At the PBEsol level, Pt5CdP [P4/mmm] shows an energy of formation of -0.4 eV/atom.
At the optB88-vdW level, YScCu [P4/nmm, #129] shows an energy of formation of -0.2 eV/atom.
At the PBEsol level, CaScAu2Ga2 [P-3m1] shows an energy of formation of -0.8 eV/atom.
At the BEEF-vdW level, Rb2TlKH4 [Cmmm] shows an energy of formation of -0.1 eV/atom.
According to PBEsol, Cs2Te5 [C2/m] has an energy of formation of -0.6 eV/atom.
At the HSE06 level, KMg4Bi3 [R-3m, #166] shows an energy of formation of -0.4 eV/atom.
According to PET-OMat-S (machine-learned potential), TiIrRhAl6 [P4mm, #99] has an energy of formation of -0.5 eV/atom.
According to HSE06, Mg2BeHg3Se3Te3 [Cm, #8] has an energy of formation of -0.6 eV/atom.
At the MACE-MPA-0 (machine-learned potential) level, Mg3NCl2I [Pm, #6] shows an energy of formation of -1.3 eV/atom.
At the r2SCAN level, Mg2Cd2SeTe3 [Fmm2] shows an energy of formation of -0.9 eV/atom.
According to r2SCAN+SOC, Hg3Cu [I4/mmm, #139] has an energy of formation of 0.2 eV/atom.
At the LDA level, YPt3B2 [P6/mmm, #191] (remark: doubtful: it includes the strain energy of another functional's geometry) shows an energy of formation of -0.6 eV/atom.
At the MS-B86bl level, AlTlSb2 [I-42d, #122] shows an energy of formation of 0.0 eV/atom.
At the TM level, Hf2MoPt [P4/mmm, #123] shows an energy of formation of -0.6 eV/atom.
At the HSE06 level, Zr3TaNi2 [Fmm2] shows an energy of formation of -0.2 eV/atom.
At the r2SCAN+D3(BJ)-ATM level, Lu3NbO7 [Cmcm, #63] shows an energy of formation of -3.6 eV/atom.
According to MACE-MPA-0 (machine-learned potential), LiNi2Au9 [P-3m1, #164] has an energy of formation of -0.1 eV/atom.
At the r2SCAN level, LaRh2B2C [I4/mmm, #139] shows an energy of formation of -0.7 eV/atom.
According to PBEsol, Zr4AgCu [I422] has an energy of formation of -0.1 eV/atom.
At the BEEF-vdW level, Pt4Pd6LiZn [I4/mmm, #139] shows an energy of formation of -0.2 eV/atom.
At the PBEsol level, GaAl2P2Sb [I-4m2, #119] shows an energy of formation of -0.3 eV/atom.
At the r2SCAN level, MgScB4 [Pmmm] (1 + 1 superlattice) shows an energy of formation of -0.6 eV/atom.
At the PBEsol level, Lu3InC6N12 [R3, #146] shows an energy of formation of -0.6 eV/atom.
According to N12, PtCd3 [C2/m, #12] has an energy of formation of -0.2 eV/atom.
According to PBEsol, Cd3AsBr2Cl [Pm, #6] has an energy of formation of -0.7 eV/atom.
According to SevenNet-l3i5 (machine-learned potential), HfMoSi2C4 [P3m1] has an energy of formation of 0.0 eV/atom.
At the r2SCAN+rVV10 level, Hf2ZrTi3Nb3Pd3 [Cmm2] shows an energy of formation of -0.3 eV/atom.
According to PET-OMat-S (machine-learned potential), Ga3As2Sb [P6_3mc, #186] has an energy of formation of -0.2 eV/atom.
At the AM05 level, BaPbS2 [Pm] shows an energy of formation of -1.3 eV/atom.
At the PBEsol level, NbTiAl10 [P312, #149] shows an energy of formation of -0.2 eV/atom.
According to r2SCAN-L, cubic calcium hexafluorozirconate has an energy of formation of -3.9 eV/atom.
According to PET-OMat-S (machine-learned potential), BaScAu2 [P4/mmm] has an energy of formation of -0.7 eV/atom.